- P21/m AuAl(010) under a thin melt-quenched TiN layer, layer of 44 atoms per nm², mean of 2 samples, 160 Å² surface cell, cell with β = 92°: r²SCAN + Boltzmann transport (remark: this method missed its lab check on pure metals; a learned potential made the layer; so thin a layer can crystallize, which makes the result depend on the cell; a wider cell would probably scatter more) diffuse scattering fraction 1 - p (0 for specular scattering) 0.670, Δρ·d per surface, thick-film limit, averaged over current directions 13.71 μΩ cm nm, one surface's contribution to (ρ − ρ0)d in a thick film with current along [100] 17.21 μΩ cm nm, added resistivity times thickness per surface of a thick film (current perpendicular to [100]) 10.24 μΩ cm nm
- fcc Rh(111) with one adsorbed F atom per cell, 100 Å² surface cell: LAK + Boltzmann transport (remark: the same calculation in r2SCAN missed its lab check) diffuse scattering fraction 1 - p (0 for specular scattering) 0.777, resistivity increase due to surface scattering times film thickness, per surface, for thick films 4.02 μΩ cm nm, per-defect diffuse scattering cross section 12.3 Å², Δ(ρd) at 1 defect/nm², relative to the clean surface 0.64 μΩ cm nm
- N/NiAl(110), CsCl-type substrate, N coverage of 6.5 atoms/nm² after random deposition and anneal, configurational average (2 samples), supercell area A = 93 Å²: PBEsol + Boltzmann transport (remark: the same calculation in r2SCAN missed its lab check on pure metals; some of the deposited atoms didn't stay) diffuse scattering fraction 1 - p (0 for specular scattering) 0.881, Δρ·d per surface, thick-film limit, averaged over current directions 12.13 μΩ cm nm, one surface's contribution to (ρ − ρ0)d in a thick film with current along [001] 9.23 μΩ cm nm, one surface's contribution to (ρ − ρ0)d in a thick film with current along [11̄0] 15.04 μΩ cm nm
- Si-terminated fluorite NiSi2(111) with one adsorbed Cl atom per cell, cut with its top layer 0.78 Å above the next (Ni) layer, 151 Å² surface cell: r²SCAN + Boltzmann transport (remark: this method missed its lab check on pure metals) diffuse scattering fraction 1 - p (0 for specular scattering) 0.539, resistivity increase due to surface scattering times film thickness, per surface, for thick films 16.33 μΩ cm nm, per-defect diffuse scattering cross section 6.5 Å², Δ(ρd) at 1 defect/nm², relative to the clean surface 1.98 μΩ cm nm